r²SCAN+rVV10 run on wurtzite AlN with Ca on 4.17% of the cation sites and Sn on 4.17% of the cation sites, stress-free, one quasi-random Al44Ca2Sn2N48 cell finished: volume per cation site = 21.57 Å³, c/a ratio = 1.598, mean internal parameter u = 0.3824
r²SCAN+rVV10 run on polar orthorhombic (Pca21) HfO2 with Pb on 9.38% of the cation sites and compensating vacancies on 4.69% of the O sites, stress-free, one quasi-random Hf29Pb3O61 cell, uniform polarization reversal with the polar and spacer layers swapping roles finished: volume per cation site (at the transition state) = 33.96 Å³, calculated band gap (at the transition state) = 3.44 eV
r²SCAN+rVV10 run on t-ZrO2:Mg (P42/nmc) with 3.12% Mg on the cation sublattice and 1.56% charge-compensating V_O on the O sublattice, clamped to the polar phase's (111) plane at +1% biaxial strain, in its own lowest orientation, one quasi-random Zr31MgO63 cell finished: volume per cation site = 33.85 Å³, mean in-plane stress (positive if tensile) = 2.4 GPa
r²SCAN+rVV10 run on wurtzite AlN with Be on 16.7% of the cation sites and Hf on 16.7% of the cation sites, stress-free, one quasi-random Al32Be8Hf8N48 cell, uniform polarization reversal through the layered hexagonal structure finished: volume per cation site (at the transition state) = 20.44 Å³, c/a ratio (at the transition state) = 1.307, calculated band gap (at the transition state) = 1.14 eV
r²SCAN+rVV10 run on t-phase (P42/nmc) HfO2 with Y and Ti dopants on 6.25% and 3.12% of the cation sites and compensating vacancies on 1.56% of the O sublattice, stress-free, one quasi-random Hf29Y2TiO63 cell finished: volume per cation site = 33.08 Å³
r²SCAN+rVV10 run on NaCl-type Al0.83Sc0.17N with La substituting 8.33% of the cations, stress-free, one quasi-random Al36Sc8La4N48 cell finished: volume per cation site = 19.72 Å³
r²SCAN+rVV10 run on sphalerite-type AlN with Ca and Hf occupying 12.5% and 12.5% of the cation sublattice, respectively, stress-free, one quasi-random Al36Ca6Hf6N48 cell finished: volume per cation site = 23.40 Å³
r²SCAN+rVV10 run on wurtzite GaN with 8.33% Gd on the cation sublattice, (0001) film at -1% biaxial strain, one quasi-random Ga44Gd4N48 cell finished: volume per cation site = 23.33 Å³, c/a ratio = 1.641, mean internal parameter u = 0.3761, mean in-plane stress (positive if tensile) = -4.0 GPa
r²SCAN+rVV10 run on wurtzite-structure AlN containing 25 at.% magnesium and 12.5 at.% tantalum relative to total cations, (0001) film at -1% biaxial strain, one quasi-random Al30Mg12Ta6N48 cell, lowest unconstrained path found for polarization reversal in 48 formula units finished: volume per cation site (at the transition state) = 22.76 Å³, c/a ratio (at the transition state) = 1.626, calculated band gap (at the transition state) = 2.08 eV
r²SCAN+rVV10 run on polar orthorhombic (Pca21) Hf0.5Zr0.5O2 with Ca on 3.12% of the cation sites and compensating vacancies on 1.56% of the O sites, clamped to the polar phase's (001) plane at 0% biaxial strain, in its own lowest orientation, one quasi-random Zr16Hf15CaO63 cell finished: volume per cation site = 33.68 Å³, mean in-plane stress (positive if tensile) = 0.0 GPa
r²SCAN+rVV10 run on silicon-doped Hf0.5Zr0.5O2, antipolar orthorhombic phase (Pbca), dopant concentration 6.25% of cation sites, clamped to the polar phase's (111) plane at -2% biaxial strain, in its own lowest orientation, one quasi-random Hf15Zr15Si2O64 cell finished: volume per cation site = 32.36 Å³, mean in-plane stress (positive if tensile) = -4.9 GPa
r²SCAN+rVV10 run on layered hexagonal (held flat) Ga0.75Sc0.25N with Al on 25% of the cation sites, stress-free, one quasi-random Ga24Sc12Al12N48 cell finished: volume per cation site = 22.41 Å³, c/a ratio = 1.306
r²SCAN+rVV10 run on polar orthorhombic (Pca21) HfO2 with Ce on 6.25% of the cation sites, clamped to the polar phase's (001) plane at 0% biaxial strain, in its own lowest orientation, one quasi-random Hf30Ce2O64 cell finished: volume per cation site = 33.61 Å³, mean in-plane stress (positive if tensile) = 0.0 GPa
r²SCAN+rVV10 run on wurtzite ZnO with Mg on 66.7% of the cation sites, (0001) film at -2% biaxial strain, one quasi-random Mg32Zn16O48 cell, lowest unconstrained path found for polarization reversal in 48 formula units finished: volume per cation site (at the transition state) = 23.45 Å³, c/a ratio (at the transition state) = 1.665, calculated band gap (at the transition state) = 2.91 eV
r²SCAN+rVV10 run on wurtzite AlN with 4.17% B on the cation sublattice, stress-free, one quasi-random Al46B2N48 cell finished: volume per cation site = 20.32 Å³, c/a ratio = 1.603, mean internal parameter u = 0.3814
r²SCAN+rVV10 run on wurtzite Al0.75Sc0.25N with 8.33% Y on the cation sublattice, (0001) film at +2% biaxial strain, one quasi-random Al32Sc12Y4N48 cell, uniform polarization reversal through the layered hexagonal structure finished: volume per cation site (at the transition state) = 21.72 Å³, c/a ratio (at the transition state) = 1.335, calculated band gap (at the transition state) = 1.84 eV
r²SCAN+rVV10 run on w-Al0.67Sc0.33N with 2.08% P on the anion sublattice, stress-free, one quasi-random Al32Sc16PN47 cell finished: volume per cation site = 23.31 Å³, c/a ratio = 1.525, mean internal parameter u = 0.3967
r²SCAN+rVV10 run on scandium-doped wurtzite GaN, 50% of cation sites, column-ordered along the c direction, stress-free, Ga24Sc24N48 cell, uniform polarization reversal through the layered hexagonal structure finished: volume per cation site (at the transition state) = 24.17 Å³, c/a ratio (at the transition state) = 1.281, calculated band gap (at the transition state) = 1.75 eV
r²SCAN+rVV10 run on wurtzite ZnO with 33.3% Mg on the cation sublattice, (0001) film at +1% biaxial strain, one quasi-random Zn32Mg16O48 cell, uniform polarization reversal through the layered hexagonal structure finished: volume per cation site (at the transition state) = 21.35 Å³, c/a ratio (at the transition state) = 1.409, calculated band gap (at the transition state) = 2.39 eV
r²SCAN+rVV10 run on Al0.83Sc0.17N, layered hexagonal, buckling suppressed by constraint, Lu dopant on 4.17% of cation sites, stress-free, one quasi-random Al38Sc8Lu2N48 cell finished: volume per cation site = 21.10 Å³, c/a ratio = 1.259
r²SCAN+rVV10 run on Al-doped polar orthorhombic (Pca2_1) ZrO2 with Al on 6.25% of cation sites, compensating vacancies on 1.56% and uncompensated vacancies on 3.12% of the O sites, stress-free, one quasi-random Zr30Al2O61 cell finished: volume per cation site = 33.30 Å³, mean polar displacement of the anions from their fluorite sites = 0.253 Å
r²SCAN+rVV10 run on Pbcn-phase HfO2 supercell with substitutional doping of 6.25 Al per 100 cations and 3.12 F per 100 anions, stress-free, one quasi-random Hf30Al2O62F2 cell finished: volume per cation site = 35.86 Å³
r²SCAN+rVV10 run on polar orthorhombic (Pca21) ZrO2 with Ge on 12.5% of the cation sites, with the dopants clustered on neighbouring sites, stress-free, Zr28Ge4O64 cell, uniform polarization reversal with the polar and spacer layers swapping roles finished: volume per cation site (at the transition state) = 33.49 Å³, calculated band gap (at the transition state) = 4.28 eV
r²SCAN+rVV10 run on polar orthorhombic (Pca21) ZrO2 with Gd on 12.5% of the cation sites and compensating vacancies on 3.12% of the O sites, stress-free, one quasi-random Zr28Gd4O62 cell (remark: a more distorted form of the stress-free polar phase is lower) finished: volume per cation site = 34.94 Å³, mean polar displacement of the anions from their fluorite sites = 0.240 Å
r²SCAN+rVV10 run on wurtzite-structure AlN containing 16.7 at.% beryllium and 16.7 at.% titanium relative to total cations, stress-free, one quasi-random Al32Be8Ti8N48 cell finished: volume per cation site = 20.42 Å³, c/a ratio = 1.567, mean internal parameter u = 0.3869
r²SCAN+rVV10 run on zinc blende Al0.67Sc0.33N with Lu on 8.33% of the cation sites, stress-free, one quasi-random Al28Sc16Lu4N48 cell finished: volume per cation site = 24.18 Å³
r²SCAN+rVV10 run on wz-Al0.67Sc0.33N with Ge and compensating vacancies on 12.5% and 4.17% of the cation lattice sites, respectively, stress-free, one quasi-random Al24Sc16Ge6N48 cell finished: volume per cation site = 23.25 Å³, c/a ratio = 1.534, mean internal parameter u = 0.3982
r²SCAN+rVV10 run on tetragonal (P42/nmc) ZrO2 doped with 6.25 at.% Ce (cation basis), clamped to the polar phase's (001) plane at +2% biaxial strain, in its own lowest orientation, one quasi-random Zr30Ce2O64 cell (remark: the tetragonal cell is distorted, and is tetragonal only on average) finished: volume per cation site = 35.69 Å³, mean in-plane stress (positive if tensile) = 1.0 GPa
r²SCAN+rVV10 run on polar orthorhombic (Pca21) ZrO2 with Gd on 12.5% of the cation sites and compensating vacancies on 3.12% of the O sites, (001) film at 0% biaxial strain, one quasi-random Zr28Gd4O62 cell (remark: a more distorted form of the stress-free polar phase is lower) finished: volume per cation site = 34.94 Å³, mean polar displacement of the anions from their fluorite sites = 0.240 Å, mean in-plane stress (positive if tensile) = 0.0 GPa
r²SCAN+rVV10 run on antipolar orthorhombic (Pbca) Hf0.5Zr0.5O2 with Y on 6.25% of the cation sites and compensating vacancies on 1.56% of the O sites, clamped to the polar phase's (001) plane at +2% biaxial strain, in its own lowest orientation, one quasi-random Hf15Zr15Y2O63 cell finished: volume per cation site = 34.27 Å³, mean in-plane stress (positive if tensile) = 6.7 GPa
r²SCAN+rVV10 run on wurtzite AlN with 8.33% In on the cation sublattice, stress-free, one quasi-random Al44In4N48 cell, uniform polarization reversal through the layered hexagonal structure finished: volume per cation site (at the transition state) = 20.23 Å³, c/a ratio (at the transition state) = 1.273, calculated band gap (at the transition state) = 3.29 eV
r²SCAN+rVV10 run on wurtzite Al0.67Sc0.33N with Ga on 16.7% of the cation sites, (0001) film at 0% biaxial strain, one quasi-random Al24Sc16Ga8N48 cell, lowest unconstrained path found for polarization reversal in 48 formula units finished: volume per cation site (at the transition state) = 23.52 Å³, c/a ratio (at the transition state) = 1.554, calculated band gap (at the transition state) = 3.34 eV